First-principles data

According to HSE06-D3(BJ)//r²SCAN+rVV10, a full inhibitor layer of (3-aminopropyl)triethoxysilane (bound by APTES + H* → SiC7H18NO2* + C2H6O) on amorphous HfO2 with 6.7 OH per nm² (1.19 nm² cell, 1.7 molecules per nm²) (remark: r2SCAN+rVV10 missed its lab check on layers' densities and losses; one patch of a glass that a learned potential made) has a reaction energy per molecule, averaged over the layer of -1.69 eV.